First-principles data

With vdW-DF2, we obtain for AlMe2Cl adsorbed on θ-TaN(0001), with a full layer of NH in the places of the next N (coverage 1.12 per nm², intact) (remark: not checked against measurements; an idealized termination) an adsorption energy with respect to 1/2 (AlMe2Cl)2(g) of -0.15 eV.
With HSE06 (relaxed in HSE06), we obtain for V_O defect in amorphous InGaZnO₄ generated with a cooling rate of 3 K/ps (Fermi level at the conduction band minimum, against ½O2) (remark: a learned potential made the glass; not checked against measurements) a std. dev. over samples of the combined lowest formation energy and long-range migration barrier, charge +2 of 0.18 eV.
With ωB97M-V/SMD//B3LYP-D4 with 12 explicit outer waters and a learned potential's vibrations, we obtain for the aqueous conversion of [In(NH2OH)3(H2O)3]³⁺ (octahedral, singlet, ligand bound by 3 O on N, protonated at amine N ×3) to [In(NH2OH)3(H2O)4]³⁺ (pentagonal bipyramidal, singlet, ligand bound by 3 O on N, protonated at amine N ×3) (balanced by liquid water; ligand, in any protonation state: hydroxylamine) (remark: not checked against measurements; unsure by about 10 kJ/mol) a ΔG° at 25 °C of 14.0 kJ mol⁻¹.
Calculations on the W atom at the [1-210]-axis symmetric tilt grain boundary on the (20-21) plane of hcp Ru (one solute atom per 0.72 nm²) with r²SCAN (remark: this method missed its lab check) yield a solute segregation energy to the lowest-energy site from a substitutional site in bulk Ru (negative if bound) of -0.20 eV.
Calculations on the (V_Ge + V_Ge) complex in Ge (germanium) (at the measured lattice, charge -3, spin 1/2, about C1 symmetry, nucleus: Ge with 4 Ge at 2.46 to 2.52 Å, 5.63 Å from the atom with the most spin) with DD-PBE0 on HSE06 geometries (remark: probably depends on the cell's size; sensitive to the k-mesh; rough, as it's sensitive to the k-mesh; the isotropic part lacks core polarization) yield an isotropic ⁷³Ge hyperfine constant of -17.4 MHz and a ⁷³Ge axial hyperfine parameter b (defined by A∥ = a + 2b) of -1.22 MHz.
With scalar-relativistic ωB97M-V, we obtain for an isolated He⁰–Be⁰ atom pair (lowest electronic state found, relative to the separate atoms) (remark: not checked against measurements) a V(r = 2 Å) of 0.504 eV, a V(r = 2.2 Å) of 0.312 eV, a V(r = 2.4 Å) of 0.188 eV, a V(r = 2.6 Å) of 0.110 eV, a V(r = 2.8 Å) of 0.062 eV and a V(r = 3 Å) of 0.033 eV.
Calculations on the (Ga_Si + Hᵢ) complex in zinc blende SiGe (No. 216) (an ordered alloy, in its lowest form at each charge) with DD-r2SCAN (remark: the pair may not be bound; not checked against measurements) yield a (2-/0) CTL above the VBM of 1.01 eV, a pressure dependence of the (0/-2) level above E_V, d(E_T − E_V)/dP of -21 meV/GPa and a pressure coefficient of the depth of the (0/-2) charge transition level below the conduction band edge of 4 meV/GPa.
With ωB97M-V//ωB97X-D3(BJ), we obtain for the reactant complex of the gas-phase reaction Zr(N(CH3)2)4 + HOSiH2OSiH2OH → Zr(OSiH2OSiH2OH)(N(CH3)2)3 + HN(CH3)2 (singlet; second reactant: a molecular model of a pair of neighbouring silanols; surface modeled: silica) (remark: not checked against measurements) a relative enthalpy at 298 K (vs. separated reactants) of -87.8 kJ mol⁻¹.
Calculations on the (10-11) surface of Ni2Al3 (P-3m1) (outer planes as cut: Ni/Ni/Al/Al2 at depths of 0.0/0.1/1.4/1.5 Å, axes: 4.0 × 4.0 × 4.9 Å) with rev-vdW-DF2 (remark: not checked against measurements) yield a surface energy (at mid-range chemical potentials) of 2.99 J/m², a surface energy (Al-poor limit) of 2.78 J/m² and a surface energy (Al-rich limit) of 3.20 J/m².
Calculations on the reaction N-H* + MoCl5 → N-MoCl4* + HCl on NH₂-terminated α-cristobalite SiO₂(101) (4.9 NH₂/nm²) (1.63 nm² cell) with rev-vdW-DF2//r2SCAN+rVV10 (remark: r2SCAN+rVV10 missed its lab check on barriers; the slab has a lower form; the surface is metastable, as it has a lower form) yield an energy barrier with respect to the adsorbed state of 0.52 eV and an E_TS relative to the separated reactants of -0.90 eV.
With r2SCAN+rVV10, we obtain for rutile TiO₂ with 1 Ti replaced by Zn and 2 by Sb in a supercell of 8 formula units (lowest arrangement found, stress-free, space group Imm2, the ideal rutile cell's axes a ≤ b) (remark: not checked against measurements; the cell is polar, so this may be a frozen ferroelectric's response; undoped rutile TiO2 comes out much too soft; includes local shifts around the defects) an ionic dipole moment per unit volume from formal charges of 4.7 μC/cm2.
Calculations on gaseous WF6(NMe3) (name: hexafluoro(trimethylamine)tungsten) with ωB97X-D3(BJ) yield a Hirshfeld charge of the tungsten atom of 0.91 e, a Hirshfeld partial charge on each fluorine atom of -0.19 e and a Hirshfeld charge on the trimethylamine ligand of 0.24 e.
Calculations on the Al_Hf defect in baddeleyite-type hafnium oxide (charge +1, spin 1, about C1 symmetry, nucleus: Hf with 7 O at 2.03 to 2.25 Å, 2.25 Å from the atom with the most spin) with r2SCAN on HSE06 geometries (remark: a lower, rearranged state exists) yield a Voronoi spin population of the atom of -0.021 electrons.
Calculations on MoCl5 adsorbed on a full inhibitor layer of benzotriazole (bound by benzotriazole → C6H4N3* + ½ H2; 5.0 per nm²) on pristine (100) surface of TiN (1.78 nm² cell, gas at 10 Pa) with transition-state theory on rev-vdW-DF2//r2SCAN+rVV10 (remark: not checked against measurements; its electronic state is in doubt; the adsorbed precursor is ionized, so this holds only at about one per cell; with estimated vibrations) yield a lg θ_eq for molecular adsorption at 400 °C, with no reactions considered of -6.6.
Calculations on the gas-phase dissociation PH(OMe)⁺ → P(OMe) + H⁺ with ωB97M-V//ωB97X-D3(BJ) (remark: not checked against measurements) yield a dissociation energy at 0 K of 8.84 eV.
With B2GP-PLYP-D3(BJ)//ωB97X-D3(BJ), we obtain for the gas-phase dissociative ionization e⁻ + IrMeCl → IrMe⁺ + Cl + 2 e⁻ (remark: not checked against measurements; a ground state's spin is unsure) an E_th (thermochemical, 0 K) of 11.63 eV.